With DFT-r2SCAN, we obtain for tetragonal ThRh₂Cd in P4/mmm, no. 123 an E_f of -0.71 eV per atom. With DFT-r2SCAN, we obtain for Mg2RhGa6 in P-3m1 an E_f of -0.25 eV per atom. With DFT-r2SCAN, we obtain for orthorhombic La₆Co₂Zn in Immm, no. 71 an E_f of -0.08 eV per atom. With r2SCAN+U, we obtain for monoclinic CsLiUCl₅ in C2/c, no. 15 an E_f of -2.21 eV per atom. Calculations on monoclinic C₁₀H₉ClN₂O₄ in P2₁, no. 4 with r2SCAN+rVV10 yield an E_f of -0.25 eV per atom. With DFT-r2SCAN, we obtain for trigonal Ag₄Zn₇Ga in P3̄m1, no. 164 an E_f of 0.01 eV per atom. Calculations on orthorhombic Zr₄AuN₂ in Cmcm, no. 63 with DFT-r2SCAN yield an E_f of -1.35 eV per atom. Calculations on trigonal RbKNbCl₆ in P3̄1c, no. 163 with r2SCAN+rVV10 yield an E_f of -1.91 eV per atom. Calculations on orthorhombic SrAlSi₂ in Pnma, no. 62 with DFT-r2SCAN yield an E_f of -0.29 eV per atom. Calculations on orthorhombic Y₃Au₄Sn₄ in Immm, no. 71 with DFT-r2SCAN yield an E_f of -0.70 eV per atom. With r2SCAN+U+rVV10, we obtain for tetragonal Tl₂ZnMnBr₆ in I4, no. 79 an E_f of -1.02 eV per atom. With DFT-r2SCAN, we obtain for tetragonal Pt₈In₂As in P4/mmm, no. 123 an E_f of -0.42 eV per atom. With DFT-r2SCAN, we obtain for tetragonal LaNi₄Ga₈ in I4/mmm, no. 139 an E_f of -0.42 eV per atom. Calculations on AmSi2 in I41/amd with DFT-r2SCAN yield an E_f of -0.57 eV per atom. Calculations on tetragonal Rb₃TlAt₄ in I4/mmm, no. 139 with r2SCAN+rVV10 yield an E_f of -1.27 eV per atom. With r2SCAN+rVV10, we obtain for tetragonal Tl₂MnSiSe₄ in I4̄2m, no. 121 an E_f of -0.65 eV per atom. With r2SCAN+U, we obtain for trigonal ZnCrPuO₆ in P3̄1c, no. 163 an E_f of -2.09 eV per atom. Calculations on cubic Mg₂CrH₆ in Fm3̄m, no. 225 with DFT-r2SCAN yield an E_f of -0.14 eV per atom. Calculations on trigonal CrTeSe in P3m1, no. 156 with r2SCAN+rVV10 yield an E_f of -0.52 eV per atom. With r2SCAN+U, we obtain for NaNpWO4(SO4) in C2 an E_f of -2.40 eV per atom. With DFT-r2SCAN, we obtain for rhombohedral Li₄Sc₃USe₈ in R3̄m, no. 166 an E_f of -1.75 eV per atom. Calculations on rhombohedral Ba₇Rh(BO₃)₆ in R3̄, no. 148 with DFT-r2SCAN yield an E_f of -2.81 eV per atom. Calculations on monoclinic RaP₃ in P2₁/c, no. 14 with r2SCAN+rVV10 yield an E_f of -0.78 eV per atom. Calculations on triclinic Ag₃ClF₃ in P1̄, no. 2 with DFT-r2SCAN yield an E_f of -1.07 eV per atom.